First-principles data

amorphous InGaZnO4, O atom (of a hydroxyl; neighbours Zn at 2.00 Å (which has 5 O), Zn at 2.07 Å (4 O), In at 2.16 Å (6 O); H at 0.994 Å; 0.99 Å from the defect) at interstitial H (charge +1; as a hydroxyl; nearest metals Zn at 2.3 Å, Zn at 2.4 Å, Zn at 2.5 Å, In at 2.5 Å and In at 2.7 Å), 1 eV smearing, energy calibration from the experimental ZnO peak position by r²SCAN with half a core hole (remark: such values missed their lab check; a learned potential made the glass) -> onset of the O K-edge absorption (where the cross-section reaches 0.25 Mb) 534.00 eV, centroid of the O K-edge absorption (over 528 to 548 eV) 540.23 eV, peak energy of the O K-edge absorption (1st of 2 peaks) 537.9 eV, peak energy of the O K-edge absorption (2nd of 2 peaks) 540.9 eV